We ran r²SCAN on Ba2ErNbO6 [Fm-3m] and found that its shear modulus G is 91.0 GPa, its modulus of elasticity is 228 GPa, its transverse contraction ratio is 0.25, its ρ is 7.02 g/cm³, its hydrostatic bulk modulus is 154 GPa and its universal elastic anisotropy index is 0.19.
We ran r²SCAN on rhombohedral Al9 La1 Y2 [R-3m] and found that its shear modulus G is 46.3 GPa, its modulus of elasticity is 117 GPa, its transverse contraction ratio is 0.26, its ρ is 3.88 g/cm³, its hydrostatic bulk modulus is 81.6 GPa and its universal elastic anisotropy index is 0.27.